Computed values

Compound & System & Functional & Remark & Binding energy E$_b$ of the ruthenium 3d5/2 level with respect to the Fermi energy after calibration to one experimental line [eV] & Ru 3d5/2 binding energy shift relative to the substrate peak [eV] \\
\hline
Ru(0001), with a quarter layer of O in hcp hollows (2×2) & surface Ru atom (bonded to 9 Ru, and to Cl of the adsorbate; 1.2 Å below the adsorbate-free surface's top heavy atom; one of 3 alike) beside reacted WOCl4 (split into Cl3OW (on O and Ru) and Cl (on Ru)), coverage 0.99 per nm² & RPBE ΔSCF on r2SCAN+rVV10 geometries & its lab check passed, but had no case like this; other products may be lower & 279.69 & -0.31 \\